Formula	Space group	Case	Functional	Remark	Result
monoclinic hafnium oxide	P2_1/c	In–vacancy defect pair (In(Hf)–V(O))	HSE06 hybrid DFT	-	transition level above valence band (+2/+1) 0.22 eV; transition level below conduction band (+2/+1) 5.47 eV; transition level above valence band (+1/-1) 3.52 eV; transition level below conduction band (+1/-1) 2.17 eV; transition level above valence band (-1/-2) 5.46 eV; transition level below conduction band (-1/-2) 0.22 eV
monoclinic Ga2Ca3N4	C2/c	Si on the Ga site (Si(Ga))	DD-RSH-CAM	further charges may be stable	transition level above valence band (+1/-1) 3.49 eV; transition level below conduction band (+1/-1) 0.04 eV
monoclinic GaCsSe3	P2_1/c	F on the Se site (F(Se)), site 4e at 0.5 0.67 0.69	r2SCAN+rVV10 with HSE06 band edges	further charges may be stable	transition level above valence band (+1/-1) 1.22 eV; transition level below conduction band (+1/-1) 1.51 eV
orthorhombic magnesium tantalate	Pbcn	Ti on the Ta site (Ti(Ta))	HSE06 hybrid DFT	-	transition level above valence band (0/-1) 1.13 eV; transition level below conduction band (0/-1) 4.63 eV; transition level above valence band (-1/-2) 5.14 eV; transition level below conduction band (-1/-2) 0.62 eV